First-principles data

r²SCAN run on Ca6GaAu7 (P1), far pair (remark: doubtful: the cells may differ in a second way, such as a distortion that only some of them made, so their differences needn't come from the stated change) finished: pair interaction energy (negative = attractive) = -0.221 eV